{"compound": "β-Si3N4", "space_group": "P63/m", "system": "Al on Si's site next to Al on Si's site, charge -1, spin 1/2, about Cs symmetry, nucleus: Si with 4 N at 1.72 to 1.73 Å, 1.73 Å from the atom with the most spin", "method": "r2SCAN on HSE06 geometries", "N↑ − N↓ in the atom's Voronoi cell [electrons]": 0.003}